formula & symmetry & system & functional & result & experiment \\
\hline
TmTiGe & P4/nmm & - & r2SCAN meta-GGA & bulk elastic modulus 98 GPa & - \\
BaSi$_{7}$N$_{10}$ & Pc & - & r2SCAN meta-GGA & mass density 3.69 g/cm3; decomposition energy (negative if stable) -23 meV/atom; cohesive energy E$_{c}$ 5.93 eV/atom & - \\
Y$_{2}$CuGe$_{4}$ (yttrium copper germanide) & P-1 & - & r2SCAN meta-GGA & ΔE$_{f}$ -0.63 eV/atom & - \\
MgZnTe2 & P-4m2 & - & r2SCAN+rVV10 & net magnetic moment μ 0.00 Bohr magnetons per atom & - \\
Sc$_{5}$Se$_{2}$ (scandium selenide) & C2/c & - & r2SCAN meta-GGA & bulk elastic modulus 69 GPa & - \\
LuPt & Pnma & - & r2SCAN meta-GGA & net magnetic moment μ 0.00 Bohr magnetons per atom & - \\
Ba$_{3}$Y$_{2}$Cu$_{2}$PtO$_{10}$ & C2/m & - & HSE06 hybrid DFT & maximum local moment m$_{max}$ 0.70 μB; saturation magnetisation μ_0M_s 0.00 T; energy advantage of parallel spin alignment over the best alternative arrangement -2 meV per magnetic atom & - \\
Ba$_{2}$CuOsO$_{6}$ (barium copper osmium oxide) & I4/mmm & (101) slab & r2SCAN meta-GGA & electron work function 3.45 eV & - \\
pyrochlore Ca$_{2}$Ru$_{2}$O$_{7}$(110) slab & - & - & r2SCAN meta-GGA & ionization potential (IP) 5.14 eV & - \\
MgPtO$_{3}$ (magnesium platinum oxide) & R-3 & - & r2SCAN meta-GGA & cell volume per atom 10.8 Å³ per atom & - \\
Hg$_{3}$BeTe$_{4}$ (mercury beryllium telluride) & P-43m & - & r2SCAN+rVV10 & mass density 7.46 g/cm3; decomposition energy (negative if stable) 28 meV/atom; cohesive energy E$_{c}$ 2.22 eV/atom & - \\
NaCrSi$_{2}$O$_{6}$ pyroxene & - & - & r2SCAN+U & mass density 3.59 g/cm3; decomposition energy (negative if stable) -37 meV/atom & density = 3.592 g/cm³ (cosmochlor (clinopyroxene), X-ray density) \\